Simulation summary

[HSE06] Zr2O3(TeO3) in P21, no. 4: computed minimum direct energy gap = 4.67 eV
[HSE06] RbBaSbO4 in Pnma: computed minimum direct energy gap = 4.55 eV, computed SOC-corrected band gap = 4.55 eV